[PET-OMAD-S (machine-learned potential)] InGaAlAsSb2 in P1: energy of mixing from Ga2AlAsSb2 and In2AlAsSb2 in the Cm structure = -3.822 meV/atom